Simulation summary

| crystal | space group | method | unscreened plasma energy of free electrons [eV] | least unscreened plasma energy over polarisations [eV] | lowest plasmon [eV] | plasmonic quality −ε1/ε2 at 633 nm | sunlight absorbed by an opaque piece [%] | daylight through a 10 nm film [%] |
|---|---|---|---|---|---|---|---|---|
| orthorhombic AuAl | Pnma | r2SCAN meta-GGA | 6.74 | 5.24 | 17.08 | 0.39 | 33 | 20 |
| Sr2NiPt3Al4 | P-4m2 | r2SCAN meta-GGA | 4.62 | 3.49 | 13.71 | 0.58 | 32 | 31 |